{"compound": "Hf2As2TeS", "space_group": "Imm2", "method": "r2SCAN", "NN As–As separation [Å]": 2.53, "nearest-neighbour Hf–S distance [Å]": 2.68, "nearest-neighbour Hf–As distance [Å]": 2.80, "nearest-neighbour Hf–Te distance [Å]": 2.83}
{"compound": "rhombohedral Rb3Ac3PuS8", "space_group": "No. 166", "method": "r2SCAN+rVV10", "net magnetic moment μ [μ_B/atom]": 0.27}
{"compound": "monoclinic LiAcPuO5", "space_group": "No. 15", "method": "r2SCAN", "nearest-neighbour Pu–O distance [Å]": 1.95, "nearest-neighbour Li–O distance [Å]": 2.01, "nearest-neighbour Ac–O distance [Å]": 2.45}
{"compound": "tetragonal Ta3W2Rh", "space_group": "No. 123", "method": "r2SCAN", "cell volume per atom [Å3/atom]": 16.6}
{"compound": "hexagonal InTiSe2", "space_group": "No. 187", "method": "r2SCAN", "barycentre of the filled part of the Se 4p band referenced to the Fermi energy [eV]": -3.24}
{"compound": "hexagonal HfMnGa", "space_group": "No. 194", "method": "r2SCAN", "reflectivity at 450 nm [%]": 51, "reflectivity at 550 nm [%]": 51, "reflectivity at 633 nm [%]": 55, "reflectivity at 650 nm [%]": 56}
{"compound": "monoclinic ScGa6Al2", "space_group": "No. 14", "method": "r2SCAN", "unscreened Drude plasma energy [eV]": 5.01, "minimum unscreened plasma energy over polarizations [eV]": 4.35, "lowest plasmon frequency [eV]": 14.33, "plasmonic quality factor −ε1/ε2 at 633 nm": 0.67, "opaque-surface solar absorptance α_sol [%]": 24, "visible light transmittance of a 10 nm film [%]": 12}
{"compound": "Sr6Nb2O11", "space_group": "P1", "method": "r2SCAN", "dE_g/dP [meV/GPa]": 14.7, "computed hydrostatic deformation potential of the gap (dE_g/dlnV) [eV]": -1.45, "computed derivative of the smallest direct gap with respect to ln V [eV]": -1.53, "bulk modulus −V(∂P/∂V) [GPa]": 98.3}
{"compound": "rhombohedral Na2TlAsCl6", "space_group": "No. 146", "method": "r2SCAN+rVV10", "cell volume per atom [Å3/atom]": 26.5}
{"compound": "tetragonal Co2PtSi2", "space_group": "No. 127", "method": "r2SCAN", "DOS at the Fermi level (SOC included) [per eV per atom]": 0.43, "cohesive energy with SOC [eV atom⁻¹]": 5.12}
{"compound": "tetragonal SrScAs", "space_group": "No. 139", "method": "r2SCAN+rVV10", "free-carrier plasma frequency [eV]": 2.23, "r.m.s. Fermi speed [×10⁵ m/s]": 3.11, "figure of merit ρ0λ [×10⁻¹⁶ Ω m²]": 33.5, "minimum unscreened plasma frequency [eV]": 0.93, "highest plasma frequency ωp in any direction [eV]": 2.66, "best-axis ρλ [×10⁻¹⁶ Ω m²]": 24.1}
{"compound": "hexagonal Rb3TeS2", "space_group": "No. 189", "method": "r2SCAN+rVV10", "E_form [eV atom⁻¹]": -1.04}
{"compound": "monoclinic MgMoF5", "space_group": "No. 15", "method": "r2SCAN+U", "mean Mg Bader volume [Å3]": 4.8, "mean Mo Bader volume [Å3]": 13.3, "mean F Bader volume [Å3]": 15.2}
{"compound": "orthorhombic La2GaSi", "space_group": "No. 38", "method": "r2SCAN", "unscreened Drude plasma energy [eV]": 2.67, "minimum unscreened plasma energy over polarizations [eV]": 1.79, "lowest plasmon frequency [eV]": 12.57, "opaque-surface solar absorptance α_sol [%]": 51, "visible light transmittance of a 10 nm film [%]": 25, "spectral extent of optical hyperbolicity [eV]": 0.00}
{"compound": "triclinic ZnCoO(PO4)", "space_group": "No. 2", "method": "r2SCAN+U", "number of 3d electrons per zinc atom in filled states": 9.9, "centroid of the occupied Zn 3d PDOS (E_VBM = 0) [eV]": -4.74, "number of 3d electrons per cobalt atom in filled states": 6.8, "centroid of the occupied Co 3d PDOS (E_VBM = 0) [eV]": -4.68, "number of 3p electrons per phosphorus atom in filled states": 1.0, "centroid of the occupied P 3p PDOS (E_VBM = 0) [eV]": -5.64}
{"compound": "PaZrBr5", "space_group": "P21/m", "method": "r2SCAN+rVV10", "mean Pa Bader volume [Å3]": 22.9, "mean Zr Bader volume [Å3]": 16.3, "mean Br Bader volume [Å3]": 31.9}
{"compound": "orthorhombic Ba4PdAg3", "space_group": "No. 25", "method": "r2SCAN", "ρλ along the worst axis [×10⁻¹⁶ Ω m²]": 43.2}
{"compound": "monoclinic NaTl2NpBr6", "space_group": "No. 14", "method": "r2SCAN+U", "number of 6s electrons per thallium atom in filled states": 2.0, "centroid of the occupied Tl 6s PDOS (E_VBM = 0) [eV]": -4.16, "number of 6p electrons per thallium atom in filled states": 0.7, "number of 6d electrons per neptunium atom in filled states": 1.7, "number of 5f electrons per neptunium atom in filled states": 4.2, "centroid of the occupied Np 5f PDOS (E_VBM = 0) [eV]": -0.31}
{"compound": "cubic ScIr3B", "space_group": "No. 221", "method": "r2SCAN", "unscreened Drude plasma energy [eV]": 4.05, "lowest plasmon frequency [eV]": 14.37, "opaque-surface solar absorptance α_sol [%]": 51, "visible light transmittance of a 10 nm film [%]": 24, "average interband ε₂ between 800 and 2500 nm": 16}
{"compound": "monoclinic Y6Si2PTe3", "space_group": "No. 12", "method": "r2SCAN+rVV10", "C11 [GPa]": 157, "C12 [GPa]": 23.6, "C13 [GPa]": 30.2, "C22 [GPa]": 131, "C23 [GPa]": 58.8, "C33 [GPa]": 124}
{"compound": "orthorhombic RbKZnH4", "space_group": "No. 63", "method": "HSE06", "computed Eg^dir [eV]": 4.49, "computed Eg (with SOC) [eV]": 4.30}
{"compound": "orthorhombic LaNi6In6", "space_group": "No. 71", "method": "r2SCAN", "mean Bader charge on lanthanum atoms [e]": 1.33, "mean Bader charge on nickel atoms [e]": -0.36, "mean Bader charge on indium atoms [e]": 0.14}
{"compound": "Sr2Ag2US6", "space_group": "C2/m", "method": "r2SCAN+rVV10", "E_form [eV atom⁻¹]": -1.39}
{"compound": "TiVZn4", "space_group": "P4/mmm", "method": "r2SCAN", "V quadrupolar coupling constant CQ (absolute value) [MHz]": 2.94, "highest-frequency V NQR line [MHz]": 0.592}